Compound & Theory & Remark & Segregation energy referenced to the identical defect in bulk TiN (negative values favor segregation) [eV] \\
\hline
diffusion of the pair of substitutional O and a vacancy on N sites along the Σ3 (111)[1-10] symmetric tilt grain boundary in rock-salt TiN & DFT-PBEsol & not checked against measurements & -0.17 \\